{"formula": "SnS₂(110) surface", "sg": "#205", "case": "4.5 Å thin film", "xc": "optB88-vdW", "EA [eV]": 4.6, "expt.": "SnS2 (P-3m1): electron affinity 4.16 eV (single crystal, 300 K, slight surface contamination, possible band bending, XPS and IPES)"}
{"formula": "GaSe", "case": "neutral selenium vacancy in a sheet, supercell size: 36 atoms", "xc": "DFT (PBEsol)", "EA [eV]": 4.7}
{"formula": "stishovite (SiO₂)", "sg": "#136", "case": "(100) face, 8.4 Å thin film", "xc": "DFT (PBEsol)", "EA [eV]": 4.0, "expt.": "SiO2 (amorphous): electron affinity 0.9 eV (298 K)"}
{"formula": "huanzalaite (WMgO₄)", "case": "(001) face, 9.9 Å thin film", "xc": "HSE06@PBE", "EA [eV]": 3.4}
{"formula": "ordered W₀.₅Mo₀.₅Te₂", "sg": "#12", "case": "nanosheet, N = 2 layers", "xc": "rev-vdW-DF2", "EA [eV]": 4.0}
{"formula": "ordered AlP₀.₅As₀.₅(112̄0) surface", "sg": "#160", "case": "15.8 Å thin film", "xc": "DFT (r2SCAN)", "EA [eV]": 4.4}
{"formula": "Cd₃SSeTe(100) surface", "sg": "#44", "case": "6.6 Å thin film", "xc": "PBEsol+D3(BJ)", "EA [eV]": 4.2}
{"formula": "MoW₂S₄Se₂", "case": "nanosheet", "xc": "PW91", "remark": "doubtful", "EA [eV]": 4.1}
{"formula": "CdHg₄SeTe₄(112̄0) surface", "sg": "#160", "case": "9.1 Å thin film", "xc": "PBE+D3(BJ)", "EA [eV]": 4.2}
{"formula": "α-CaF₂(111) surface", "case": "12.5 Å thin film", "xc": "DFT (PBEsol)", "EA [eV]": 1.3}
{"formula": "Al₂NP(112̄0) surface", "sg": "#160", "case": "6.9 Å thin film", "xc": "hybrid DFT (HSE06)", "EA [eV]": 3.5}
{"formula": "Ga₃PAs₂(100) surface", "sg": "#44", "case": "6.0 Å thin film", "xc": "DFT (PBE)", "EA [eV]": 4.7}
{"formula": "MoW₂S₆", "sg": "#8", "case": "nanosheet, 1-layer", "xc": "r²SCAN+D3(BJ)", "EA [eV]": 4.1}
{"formula": "MgTa2O6", "sg": "Pmn21", "case": "(010) surface, 11.0 Å film", "xc": "DFT (PBEsol)", "EA [eV]": 3.6}
{"formula": "Al2PSb", "sg": "Cm", "case": "(010) surface, 6.2 Å film", "xc": "HSE06@PBE", "remark": "doubtful: the step to a band edge, which was taken from another method's bands, may not hold here", "EA [eV]": 4.8}
{"formula": "Ta2O5", "sg": "Cmmm", "case": "(010) surface, 6.5 Å film", "xc": "vdW-DF", "EA [eV]": 3.6, "expt.": "Ta2O5 (phase not stated): electron affinity 3.2 eV"}
{"formula": "KRbBrI(110) surface", "sg": "#123", "case": "3.5 Å thin film", "xc": "PBE+D3(BJ)", "EA [eV]": 1.6}
{"formula": "β-Ag₂Se(001) surface", "case": "3.8 Å thin film", "xc": "DFT (PBE)", "EA [eV]": 4.0}
{"formula": "BiBe₂I(112̄0) surface", "sg": "#156", "case": "10.3 Å thin film", "xc": "DFT (r2SCAN)", "remark": "doubtful: the cells may differ in a second way, such as a distortion that only some of them made, so their differences needn't come from the stated change", "EA [eV]": 3.3}
{"formula": "BiSbSeS₂", "case": "nanosheet", "xc": "DFT (PBEsol)", "EA [eV]": 5.3}
{"formula": "monoclinic HfO₂(010) surface", "case": "5.2 Å thin film", "xc": "RPBE", "EA [eV]": 1.3, "expt.": "HfO2 (phase not stated): electron affinity 2.5 eV"}
{"formula": "AgScP₂S₆", "sg": "#163", "case": "nanosheet, 1-layer", "xc": "DFT-LDA", "EA [eV]": 4.4}
{"formula": "BiSbTe₃", "sg": "#12", "case": "nanosheet, 1-layer", "xc": "vdW-DF2", "EA [eV]": 4.2}
{"formula": "rock-salt ScN(001) surface", "case": "9.0 Å thin film", "xc": "PW91", "EA [eV]": 3.2}